1. orthorhombic GeSe, tellurium substitutional on germanium (Te_Ge), substituted fraction x = 1/16: DFT (PBEsol) (remark: doubtful: it includes the strain energy of another functional's geometry) substitution energy 1.52 eV
2. MoMg3O6 (No. 146), lithium substitutional on magnesium (Li_Mg) (site 1 of 3), substituted fraction x = 1/21: DFT (PBEsol) total spin magnetic moment of the cell 1 Bohr magnetons, maximum local spin moment 0.155 Bohr magnetons
3. In2SeS, neutral In vacancy (next to 1 In, 2 S and 1 Se) in a sheet, 32-atom cell: hybrid DFT (HSE06) theoretical largest gap near EF 2.079 eV, theoretical energy of the lowest unoccupied state relative to the highest occupied state 0.035 eV, total spin magnetic moment of the cell 1 Bohr magnetons, maximum local spin moment 0.133 Bohr magnetons
4. ordered Hf0.75Zr0.25S1.5Se0.5 (No. 156), neutral zirconium-on-hafnium antisite (Zr_Hf) (site 3 of 3), supercell size: 36 atoms: rev-vdW-DF2 theoretical largest gap near EF 0.461 eV, theoretical energy of the lowest unoccupied state relative to the highest occupied state 0.461 eV
5. Hf2ZrSe5S (No. 8): HSE06+D3(BJ) mh* (harmonic average over directions) 0.577 m_0
6. V2CSn MAX phase (No. 194): DFT (PBEsol) V/N 13.2 Å³/atom
7. InCdAgSe3(010) surface (No. 8), 4.3 Å thick film: hybrid DFT (HSE06) ionization energy 6.03 eV
8. ordered LaZn2In0.25Ga0.75 (No. 42): SevenNet-0 (machine-learned potential) V/N 21.1 Å³/atom
9. ordered SrHf0.5Ti0.5O3 (No. 12), vanadium substitutional on titanium, substituted fraction x = 1/4: TASK total spin magnetic moment of the cell 1 Bohr magnetons, maximum local spin moment 1.043 Bohr magnetons
10. InMgLi2(110) surface (No. 225), 14.1 Å thick film: DFT (PBEsol) work function φ 3.80 eV
11. V2Co2O7 (No. 12): PBEsol+DMFT theoretical band gap Eg 1.90 eV
12. Sn2GaTi6 (No. 157), neutral native tin interstitial (Sn_i), relative to the pure elements, supercell of 27 atoms: DFT (r2SCAN) defect formation energy 3.78 eV
13. RbIrTe2 (R-3m): PET-OMAD-S (machine-learned potential) lowest ω_opt(Γ) (< 0 if imaginary) 52.72 cm^-1
14. Ag2AsS3 (No. 8): vdW-DF-cx electronic density of states near the Fermi level (within about 0.4 eV) 0.393 states/eV per atom
15. ZnSiO3 (R3c): AK13 theoretical band gap Eg 4.84 eV
16. monoclinic WO3 (No. 14), magnesium substitutional on tungsten (Mg_W) (site 1 of 2), substituted fraction x = 1/8: DD-r2SCANH (remark: doubtful) theoretical largest gap near EF 0.715 eV [experiment: WO3 (P21/c): band gap 2.8 eV (n-type)]
17. Cd7HgSe8 (P3m1), neutral Se vacancy (site 6 of 8), 48-atom cell, from the pure elements: hybrid DFT (HSE06) (remark: doubtful: it includes the strain energy of another functional's geometry) defect formation energy 3.17 eV
18. HgCdOSe(100) surface (No. 29), 13.4 Å thick film: DFT (r2SCAN) electron affinity 5.07 eV
19. Bi2Rh3S2 (No. 199): hybrid DFT (HSE06) electronic density of states near the Fermi level (within about 0.4 eV) 0.395 states/eV per atom
20. ZnPt2MgBa (No. 119), iridium substitutional on platinum (Ir_Pt), substituted fraction x = 1/10: PET-OMAD-S (machine-learned potential) substitution energy 1.32 eV
21. In5NiPd6 (No. 71): DFT (PBEsol) Debye temperature ΘD from the average sound velocity 209.4 K
22. CrSiTe3 (R-3), sheet, 1 layer: hybrid DFT (HSE06) electron affinity 4.32 eV
23. Sc2S3 (No. 70), bromine substitutional on sulfur (Br_S) (site 2 of 2), substituted fraction x = 1/24: r2SCAN+D3(BJ) substitution energy 0.38 eV
24. ordered Mg0.5Hg0.25Zn0.25S (No. 121), gold substitutional on zinc (Au_Zn), substituted fraction x = 1/5: DFT (r2SCAN) unit-cell parameter a 5.693 angstrom, c 11.24 angstrom, ⟨d⟩ from the doped site to its 4 NNs 2.473 angstrom, relative change in volume per atom 0.802 %
25. Ga3CuBa2Ge4 (No. 21), zinc substitutional on gallium (Zn_Ga) (4-fold site), substituted fraction x = 1/9: DFT (r2SCAN) c 10.24 angstrom, ⟨d⟩ from the doped site to its 4 NNs 2.616 angstrom, relative change in volume per atom -0.595 %
26. Au4Y3Si4 (No. 71), neutral gold-on-silicon antisite (Au_Si) (3-fold site), relative to the pure elements, supercell of 33 atoms: PET-OMat-S (machine-learned potential) defect formation energy 0.76 eV
27. PdFe15 (No. 221), neutral iron vacancy (V_Fe) (site 1 of 4), 32-atom host supercell, Fe-rich regime: DFT (r2SCAN) defect formation energy 1.95 eV
28. Sn2Ga3NiY3 (No. 189): DFT (r2SCAN) V/N 21.6 Å³/atom
29. HfSeTe (No. 6), antimony substitutional on selenium (Sb_Se) (site 2 of 4), substituted fraction x = 1/8: rev-vdW-DF2 electronic density of states near the Fermi level (within about 0.4 eV) 0.239 states/eV per atom
30. Eu2Mg4SiGe3 (Amm2): PET-OMat-S (machine-learned potential) enthalpy of formation -0.46 eV atom⁻¹
31. AlPt5(110) surface (No. 123), 3.9 Å thick film: DFT (r2SCAN) surface energy per unit area 1.96 J/m²
32. Sr2PtH6 (Cmce), (110) surface, 7.7 Å film: DFT (r2SCAN) ionization energy 4.05 eV